Calculated properties

Calculations on Ge$_{3}$As$_{4}$ (space group I$\bar{4}$3d, cubic) (+1.6% biaxial strain in the (001) plane, other dimensions held) with HSEsol yield a calculated smallest direct gap of 0.275 eV.
With r2SCAN, we obtain for Pt$_{3}$RuSiGe$_{3}$ (space group Pm, monoclinic) a formation energy of -0.52 eV per atom.
Calculations on VNiSi (space group F$\bar{4}$3m, cubic) with LDA yield a density of states within about 0.2 eV of the Fermi level of 1.384 states/eV per atom, a mean Fermi velocity of 1.456 10⁵ m/s, a spin polarisation near the Fermi level of 71.16 % and a largest spin moment on one atom of 0.656 μB.
Calculations on Ge$_{3}$SSe$_{2}$ (space group P$\bar{3}$m1, trigonal) with MACE-MPA-0 (machine-learned potential) yield a volume of 21.9 Å³ per atom.
Calculations on Ba$_{2}$CoNiSe$_{4}$ (space group P4mm, tetragonal) (on the lattice of Ba2CoNiS4) with PBEsol yield a density of states within about 0.2 eV of the Fermi level of 0.516 states/eV per atom.
With PBE, we obtain for IrCo$_{2}$ (space group C2/c, monoclinic) a formation energy of 0.01 eV per atom.
Calculations on aluminium nitride (-2% uniaxial strain along [0001]) with PBEsol yield a hole mass (harmonic mean over directions) of 0.641 m_e, an energy relative to the unstrained cell of 3.861 meV/atom and a uniaxial stress, positive in tension of -5.694 GPa.
Calculations on Ge4SSeTe2 (space group C2/m) with PET-OMAD-S (machine-learned potential) yield a bulk modulus of 59 GPa.
Calculations on TiCrC$_{2}$ (space group R$\bar{3}$m, rhombohedral) (+1.5% biaxial strain in the (11-20) plane) with AM05 yield a density of states within about 0.2 eV of the Fermi level of 0.465 states/eV per atom and a mean Fermi velocity of 2.906 10⁵ m/s.
Experiment gives Cu3Al (phase not stated) a formation enthalpy of -16.8 kcal/mol (298 K). With LDA, we obtain for D0a Cu$_{3}$Al (remark: doubtful: it includes the strain energy of another functional's geometry) a formation energy of -0.22 eV per atom.
With PBE, we obtain for Hf$_{4}$CN$_{3}$ (space group Cmmm, orthorhombic) (-0.75% uniaxial strain along [010]) a density of states within about 0.2 eV of the Fermi level of 0.234 states/eV per atom.
Calculations on Mo2SeTe3 (space group P3m1) (+0.5% uniaxial strain along [11-20]) with rev-vdW-DF2 yield a volume of 24.1 Å³ per atom.